{"formula": "MgBe3Po4", "sg": "P-43m", "xc": "HSE06", "Debye temperature ΘD from the average sound velocity [K]": 208.1}
{"formula": "PdNi2Zn3", "sg": "P4/mmm", "case": "(110) surface, 5.9 Å film", "xc": "HSE06", "calculated band gap [eV]": 0.00}